1. Cr₃Pd (space group Pm3̄n): r²SCAN+SOC density of states N(E) averaged over approximately EF ± 0.2 eV 1.339 states/eV per atom